First-principles data

Within r2SCAN, a neutral In vacancy (site 1 of 4) in a sheet of In2GaTeSe2 (36-atom cell) is found to have a net spin magnetization integrated over the cell of 1 μ_B and a largest local magnetic moment (spin contribution) of 0.210 μ_B.
Within r2SCAN, the point defect Co_{C} in monoclinic Ag2CO3 (site fraction 1/6) (remark: doubtful: the moment doesn't fit the electron count, so bands are partly filled on this k-mesh) is found to have a net spin magnetization integrated over the cell of 4 μ_B and a largest local magnetic moment (spin contribution) of 2.723 μ_B.
Within r2SCAN+D3(BJ)-ATM, the point defect N_{O} (3-fold site) in Rb2H2SeO2Cl4 in Cmc21 (site fraction 1/8) is found to have a net spin magnetization integrated over the cell of 0.997 μ_B.
Within r2SCAN+D3(BJ), a neutral In vacancy (next to 4 P) in In3Ga3P4As2 in Pmm2 (24-atom cell) (remark: doubtful: the moment doesn't fit the electron count, so bands are partly filled on this k-mesh) is found to have a net spin magnetization integrated over the cell of 2.25 μ_B and a largest local magnetic moment (spin contribution) of 0.324 μ_B.